Calculated properties

Ag2HgGeS3Se (Cm), Ga substituting for Hg, 1 in 4
functional: hybrid DFT (HSE06)
remark: doubtful
ΔE_sub: -0.07 eV

tetragonal LaCoIn5 (P4/mmm), Y replacing La, 1 out of 4
functional: hybrid DFT (HSE06)
ΔE_sub: 0.22 eV

zinc-blende HgSe (F-43m), W substituting for Hg, 1 in 16
functional: r²SCAN+rVV10
ΔE_sub: 2.43 eV

CaHfO3 (Cmcm), Na substituting for Ca (4-fold site), 1 in 8
functional: SevenNet-0 (machine-learned potential)
ΔE_sub: 3.45 eV

Co5Pt7 (Cm), Ir substituting for Co (site 4 of 5), 1 in 15
functional: r²SCAN+rVV10
remark: doubtful: it includes the strain energy of another functional's geometry
ΔE_sub: 0.41 eV

Mn5Si3-type Zr5Si3 (P63/mcm), Sn substituting for Si, 1 in 12
functional: DFT (LDA)
remark: doubtful: it includes the strain energy of another functional's geometry
ΔE_sub: 0.91 eV

Ni2AuIn2 (P4/mbm), Hg substituting for In, 1 in 12
functional: PET-MAD-S 1.6 (machine-learned potential)
ΔE_sub: 0.78 eV

Cu4ZnSn (F-43m), Cd substituting for Sn, 1 in 4
functional: hybrid DFT (HSE06)
remark: doubtful
ΔE_sub: 0.44 eV

tetragonal V2SiO5 (I41/amd), Zr replacing vanadium, 1 out of 8
functional: r²SCAN+D3(BJ)-ATM
ΔE_sub: -2.29 eV

rhombohedral BiAlO3 (R3c), Cr replacing Bi, 1 out of 8
functional: DFT-PBEsol
ΔE_sub: 0.01 eV

orthorhombic Sr5Ag2In (Fmmm), Ba replacing Sr (9-fold site), 1 out of 20
functional: DFT (r2SCAN)
ΔE_sub: 0.11 eV

rhombohedral Sn3Ge3Si8 (R3m), As replacing Ge (site 3 of 3), 1 out of 9
functional: GAM
remark: doubtful: it includes the strain energy of another functional's geometry
ΔE_sub: 0.81 eV

BaSrGeSe4 (P21/m), Pb substituting for Ge, 1 in 4
functional: DFT-PBEsol
ΔE_sub: 1.29 eV

orthorhombic BaCa2MgSe4 (Cmcm), Te replacing Se (next to 4 Ca), 1 out of 16
functional: hybrid DFT (HSE06)
ΔE_sub: 0.62 eV

PbO (P63mc), Bi substituting for Pb (site 2 of 2), 1 in 16
functional: rVV10
ΔE_sub: 0.87 eV

M-yttrium tantalate (C2/c), Sn replacing Ta, 1 out of 4
functional: DFT-PBEsol
ΔE_sub: 6.83 eV

monoclinic PdCu5Zn6 (C2/m), Au replacing Zn (next to 6 Cu, 2 Pd and 4 Zn), 1 out of 18
functional: DFT (LDA)
remark: doubtful: it includes the strain energy of another functional's geometry
ΔE_sub: 0.19 eV

α-tin, substitutional Nb atom, 1 out of 32
functional: DFT (r2SCAN)
ΔE_sub: 3.24 eV

tetragonal Ca2MgAg4Al3 (P-4m2), Ga replacing Mg, 1 out of 4
functional: hybrid DFT (HSE06)
remark: doubtful
ΔE_sub: 0.03 eV

monoclinic ordered Hf0.5Zr0.5S1.5Te0.5 (P2/m), Sb replacing Hf (4-fold site), 1 out of 4
functional: DFT (LDA)
remark: doubtful: it includes the strain energy of another functional's geometry
ΔE_sub: 3.88 eV

monoclinic ordered Mg0.375Zn0.625S0.625Se0.375 (Pm), P replacing Se (site 3 of 3), 1 out of 6
functional: r²SCAN+rVV10
ΔE_sub: 2.36 eV

tetragonal ordered BeSe0.5Te0.5 (I-42d), I replacing Te, 1 out of 16
functional: DFT (r2SCAN)
remark: doubtful
ΔE_sub: 1.99 eV

orthorhombic Y2S2Se (Immm), P replacing S, 1 out of 14
functional: PET-OMat-S (machine-learned potential)
ΔE_sub: 2.59 eV

CaPd2Zn2 (P4/mbm), Pt substituting for Pd, 1 in 12
functional: DFT (r2SCAN)
ΔE_sub: -0.49 eV

rhombohedral Hf2Zr3C2N3 (R3m), F replacing C (next to 3 Hf and 3 Zr), 1 out of 8
functional: SevenNet-l3i5 (machine-learned potential)
ΔE_sub: -2.40 eV

orthorhombic W2NiB2 (Immm), S replacing B, 1 out of 14
functional: hybrid DFT (HSE06)
remark: doubtful: it includes the strain energy of another functional's geometry
ΔE_sub: 3.35 eV

monoclinic Ag2HgSnS2Te2 (C2), Tl replacing Hg, 1 out of 4
functional: AM05
remark: doubtful: it includes the strain energy of another functional's geometry
ΔE_sub: 0.22 eV

3R-YCuO2, P replacing O, 1 out of 26
functional: DFT-PBEsol
ΔE_sub: 5.90 eV

La2CuZn4Ga3 (C222), Li substituting for Zn (site 3 of 3), 1 in 12
functional: hybrid DFT (HSE06)
ΔE_sub: 0.51 eV

4H-ZnS (P63mc), W substituting for Zn (site 1 of 2), 1 in 16
functional: r²SCAN+SOC
ΔE_sub: 4.72 eV

Ti5Si3 (P63/mcm), W substituting for Si, 1 in 12
functional: DFT-PBEsol
ΔE_sub: 3.44 eV

trigonal In2GaP2As (P-3m1), Sn replacing As, 1 out of 4
functional: hybrid DFT (HSE06)
remark: doubtful
ΔE_sub: 0.41 eV